Calculated properties

- orthorhombic AuRh2Sc6 (No. 71): r2SCAN meta-GGA average volume of scandium atoms by Bader partitioning 14.4 Å³, average volume of rhodium atoms by Bader partitioning 29.3 Å³, average volume of gold atoms by Bader partitioning 38.2 Å³
- tetragonal NiLaP2 (No. 119): r2SCAN meta-GGA maximum ρλ over the transport axes 18.0 ×10⁻¹⁶ Ω m²
- orthorhombic AlTa5 (No. 65): r2SCAN meta-GGA DOS at the Fermi level 0.93 per eV per atom
- monoclinic CeBa2NaSe4 (No. 10): r2SCAN+rVV10 net magnetic moment μ 0.1 μB/atom
- rhombohedral InNi5Eu (No. 166): r2SCAN meta-GGA (remark: metallic, and in good metals electrons carry most of the heat) Pugh ratio (K/G) 2.41, longitudinal speed of sound 4.65 km/s, S-wave velocity V_S 2.40 km/s, average sound velocity 2.69 km/s, Debye temp. 329 K, glass limit of κ_lat 0.89 W m⁻¹ K⁻¹
- HfGe2 (Cmcm): r2SCAN meta-GGA average volume of hafnium atoms by Bader partitioning 14.2 Å³, average volume of germanium atoms by Bader partitioning 19.6 Å³
- monoclinic Al2Cu6Mg (No. 15): r2SCAN meta-GGA maximum ρλ over the transport axes 12.5 ×10⁻¹⁶ Ω m²
- orthorhombic BiLa5Se4 (No. 71): r2SCAN+rVV10 density of states at the Fermi level with spin-orbit coupling 0.56 per eV per atom